DFT results

1. GaN, B at the Ga position neighboring a Li interstitial, charge +1, Cs symmetry, local vibrational mode: the 3rd highest of 9, in a phonon gap: r2SCAN meta-GGA (remark: its lab check passed, but had no case like this) change in harmonic vibrational wavenumber on substituting ⁶Li for ⁷Li in the defect 0.7 cm-1, Δω_harm (¹¹B→¹⁰B at defect B) 2.6 cm-1